Simulation summary

According to DFT (r2SCAN), a pair of O_Zr and Zr_O antisite defects in Zr3O (space group R32, rhombohedral) (charge: 0) (remark: ends as another defect, in which an exchanged atom lies far from the site that it was given) has an energy required to interchange two atoms on nearby lattice sites of 7.01 eV.